Q: What does detailed balance with unit sticking on r2SCAN+rVV10//rev-vdW-DF2 give for Al(CH3CH(CH2)CH3)2(iPr-amd) adsorbed on Al/Cu-terminated θ-CuAl2(101) (iPr-amd: N,N'-diisopropylacetamidinate) (remark: the same calculation in rev-vdW-DF2 missed its lab check on binding energies)?
A: The base-10 logarithm of the desorption rate constant in s⁻¹ at 200 °C is 7.7, the base-10 logarithm of the desorption rate constant in s⁻¹ at 300 °C is 10.0 and the base-10 logarithm of the desorption rate constant in s⁻¹ at 400 °C is 11.5.

Q: What does detailed balance with unit sticking on r2SCAN+rVV10//rev-vdW-DF2 give for MeCpH adsorbed on Al-terminated D023-ZrAl3(110) (MeCpH: 1-methylcyclopentadiene) (remark: the same calculation in rev-vdW-DF2 missed its lab check on binding energies)?
A: The base-10 logarithm of the desorption rate constant in s⁻¹ at 200 °C is 6.3, the base-10 logarithm of the desorption rate constant in s⁻¹ at 300 °C is 8.3 and the base-10 logarithm of the desorption rate constant in s⁻¹ at 400 °C is 9.7.

Q: What does detailed balance with unit sticking on optB88-vdW//rev-vdW-DF2 give for AlCl(ads) on NiAl(100) with Al termination (remark: the same calculation in rev-vdW-DF2 missed its lab check on binding energies)?
A: The base-10 logarithm of the desorption rate constant in s⁻¹ at 200 °C is -11.4, the base-10 logarithm of the desorption rate constant in s⁻¹ at 300 °C is -6.7 and the base-10 logarithm of the desorption rate constant in s⁻¹ at 400 °C is -3.4.

Q: What does detailed balance with unit sticking on optB88-vdW//rev-vdW-DF2 give for CH3CH(CH3)NCCH2 adsorbate on Al/Cu-terminated η2-CuAl(001) slab (axes b < c < a) (remark: the same calculation in rev-vdW-DF2 missed its lab check on binding energies)?
A: The base-10 logarithm of the desorption rate constant in s⁻¹ at 200 °C is -10.4, the base-10 logarithm of the desorption rate constant in s⁻¹ at 300 °C is -5.2 and the base-10 logarithm of the desorption rate constant in s⁻¹ at 400 °C is -1.6.

Q: What does detailed balance with unit sticking on optB88-vdW//rev-vdW-DF2 give for Ni(iPr-dad)2 adsorbed on Ni(111) (iPr-dad: 1,4-diisopropyl-1,4-diazabutadiene) (remark: the same calculation in rev-vdW-DF2 missed its lab check on binding energies)?
A: The base-10 logarithm of the desorption rate constant in s⁻¹ at 200 °C is -10.5, the base-10 logarithm of the desorption rate constant in s⁻¹ at 300 °C is -4.8 and the base-10 logarithm of the desorption rate constant in s⁻¹ at 400 °C is -0.8.

Task: estimate the detailed balance with unit sticking on rev-vdW-DF2 result for HCl adsorbed on Al/Ru-terminated RuAl(110) (remark: this method missed its lab check on binding energies).
Answer: base-10 logarithm of the desorption rate constant in s⁻¹ at 200 °C 10.4, base-10 logarithm of the desorption rate constant in s⁻¹ at 300 °C 11.0 and base-10 logarithm of the desorption rate constant in s⁻¹ at 400 °C 11.4

Q: What does detailed balance with unit sticking on r2SCAN+rVV10//rev-vdW-DF2 give for cyclo-CH2CH2CH2CH2CH2 adsorbed on Rh(100) (remark: the same calculation in rev-vdW-DF2 missed its lab check on binding energies)?
A: The base-10 logarithm of the desorption rate constant in s⁻¹ at 200 °C is 7.1, the base-10 logarithm of the desorption rate constant in s⁻¹ at 300 °C is 8.7 and the base-10 logarithm of the desorption rate constant in s⁻¹ at 400 °C is 9.7.

Task: estimate the detailed balance with unit sticking on optB88-vdW//rev-vdW-DF2 result for CH3C(CH3)NCHCH2(ads) on Ni2Al3(10-11) with Al termination (remark: the same calculation in rev-vdW-DF2 missed its lab check on binding energies).
Answer: base-10 logarithm of the desorption rate constant in s⁻¹ at 200 °C -10.8, base-10 logarithm of the desorption rate constant in s⁻¹ at 300 °C -5.4 and base-10 logarithm of the desorption rate constant in s⁻¹ at 400 °C -1.6

Q: What does detailed balance with unit sticking on optB88-vdW//rev-vdW-DF2 give for CH3NC(CH3)NCH2 adsorbed on Cu(111) (remark: the same calculation in rev-vdW-DF2 missed its lab check on binding energies)?
A: The base-10 logarithm of the desorption rate constant in s⁻¹ at 200 °C is 2.6, the base-10 logarithm of the desorption rate constant in s⁻¹ at 300 °C is 5.3 and the base-10 logarithm of the desorption rate constant in s⁻¹ at 400 °C is 7.2.

Task: estimate the detailed balance with unit sticking on RPBE//rev-vdW-DF2 result for Si-terminated hexagonal MoSi2(10-11) with adsorbed MoBr3 (remark: the same calculation in rev-vdW-DF2 missed its lab check on binding energies; the surface itself rearranges; some starts fell apart, so it may be short-lived).
Answer: base-10 logarithm of the desorption rate constant in s⁻¹ at 200 °C -5.0, base-10 logarithm of the desorption rate constant in s⁻¹ at 300 °C -0.9 and base-10 logarithm of the desorption rate constant in s⁻¹ at 400 °C 2.0

Task: estimate the detailed balance with unit sticking on optB88-vdW//rev-vdW-DF2 result for CH2CCHCCH on Ir(100) (remark: the same calculation in rev-vdW-DF2 missed its lab check on binding energies).
Answer: base-10 logarithm of the desorption rate constant in s⁻¹ at 200 °C -37.5, base-10 logarithm of the desorption rate constant in s⁻¹ at 300 °C -27.4 and base-10 logarithm of the desorption rate constant in s⁻¹ at 400 °C -20.3

Task: estimate the detailed balance with unit sticking on RPBE//rev-vdW-DF2 result for the BH2N(C(CH3)(NCH3))(CH3) adsorbate on the Ru(10-11) slab (remark: the same calculation in rev-vdW-DF2 missed its lab check on binding energies; a lower, chelated state may have been missed).
Answer: base-10 logarithm of the desorption rate constant in s⁻¹ at 200 °C 2.4

Q: What does detailed balance with unit sticking on r2SCAN+rVV10//rev-vdW-DF2 give for CH3NCHC(CH2)OH* on NiSi(010) (Ni/Si termination, cell with b < a < c) (remark: the same calculation in rev-vdW-DF2 missed its lab check on binding energies)?
A: The base-10 logarithm of the desorption rate constant in s⁻¹ at 200 °C is -14.7, the base-10 logarithm of the desorption rate constant in s⁻¹ at 300 °C is -8.8 and the base-10 logarithm of the desorption rate constant in s⁻¹ at 400 °C is -4.7.

Q: What does detailed balance with unit sticking on rev-vdW-DF2 give for SiClI3 on the Co/Si-terminated (110) surface of CoSi2 (remark: this method missed its lab check on binding energies)?
A: The base-10 logarithm of the desorption rate constant in s⁻¹ at 200 °C is 5.7, the base-10 logarithm of the desorption rate constant in s⁻¹ at 300 °C is 7.6 and the base-10 logarithm of the desorption rate constant in s⁻¹ at 400 °C is 9.0.

Task: estimate the detailed balance with unit sticking on rev-vdW-DF2 result for HfCpCl3 adsorbed on Si-terminated HfSi(210) (axes b < c < a) (remark: this method missed its lab check on binding energies).
Answer: base-10 logarithm of the desorption rate constant in s⁻¹ at 200 °C -5.5, base-10 logarithm of the desorption rate constant in s⁻¹ at 300 °C -1.2 and base-10 logarithm of the desorption rate constant in s⁻¹ at 400 °C 1.7

Task: estimate the detailed balance with unit sticking on rev-vdW-DF2 result for MoOBr(ads) on Mo5Si3(110) with Si termination (remark: this method missed its lab check on binding energies).
Answer: base-10 logarithm of the desorption rate constant in s⁻¹ at 200 °C -35.0, base-10 logarithm of the desorption rate constant in s⁻¹ at 300 °C -25.6 and base-10 logarithm of the desorption rate constant in s⁻¹ at 400 °C -19.0

Q: What does detailed balance with unit sticking on optB88-vdW//rev-vdW-DF2 give for Zn(C2H5)2 on Pt(111) (remark: the same calculation in rev-vdW-DF2 missed its lab check on binding energies; some starts fell apart, so it may be short-lived)?
A: The base-10 logarithm of the desorption rate constant in s⁻¹ at 200 °C is -0.7, the base-10 logarithm of the desorption rate constant in s⁻¹ at 300 °C is 2.2 and the base-10 logarithm of the desorption rate constant in s⁻¹ at 400 °C is 4.2.

Q: What does detailed balance with unit sticking on optB88-vdW//rev-vdW-DF2 give for Ta(CH3O)5 adsorbed on the N-terminated (10-11) surface of ε-TaN (remark: the same calculation in rev-vdW-DF2 missed its lab check on binding energies; some starts fell apart, so it may be short-lived)?
A: The base-10 logarithm of the desorption rate constant in s⁻¹ at 200 °C is -28.1, the base-10 logarithm of the desorption rate constant in s⁻¹ at 300 °C is -19.3 and the base-10 logarithm of the desorption rate constant in s⁻¹ at 400 °C is -13.2.

Q: What does detailed balance with unit sticking on rev-vdW-DF2 give for cyclo[CH(SiI3)CHCHCHCH] ring on Si-terminated ZrSi2(021) with lattice constants c < a < b (remark: this method missed its lab check on binding energies)?
A: The base-10 logarithm of the desorption rate constant in s⁻¹ at 200 °C is 2.1, the base-10 logarithm of the desorption rate constant in s⁻¹ at 300 °C is 5.2 and the base-10 logarithm of the desorption rate constant in s⁻¹ at 400 °C is 7.3.

Q: What does detailed balance with unit sticking on r2SCAN+rVV10//rev-vdW-DF2 give for Ni(CH2CHCH2)2 adsorption on Ni-terminated δ-Ni2Si(100), axes ordered b < a < c (remark: the same calculation in rev-vdW-DF2 missed its lab check on binding energies)?
A: The base-10 logarithm of the desorption rate constant in s⁻¹ at 200 °C is -17.5, the base-10 logarithm of the desorption rate constant in s⁻¹ at 300 °C is -11.3 and the base-10 logarithm of the desorption rate constant in s⁻¹ at 400 °C is -7.0.

Task: estimate the detailed balance with unit sticking on r2SCAN+rVV10//rev-vdW-DF2 result for NO on the Si/Ti-terminated (0001) surface of Ti5Si3 (remark: the same calculation in rev-vdW-DF2 missed its lab check on binding energies; run without spin, with rev-vdW-DF2's change with spin added; the program warned about an electronic state).
Answer: base-10 logarithm of the desorption rate constant in s⁻¹ at 200 °C -33.9, base-10 logarithm of the desorption rate constant in s⁻¹ at 300 °C -25.0 and base-10 logarithm of the desorption rate constant in s⁻¹ at 400 °C -18.9

Task: estimate the detailed balance with unit sticking on optB88-vdW//rev-vdW-DF2 result for Al(C2H5)2Cl on the Al/Sc-terminated (111) surface of Al3Sc (remark: the same calculation in rev-vdW-DF2 missed its lab check on binding energies).
Answer: base-10 logarithm of the desorption rate constant in s⁻¹ at 200 °C -0.9 and base-10 logarithm of the desorption rate constant in s⁻¹ at 300 °C 2.2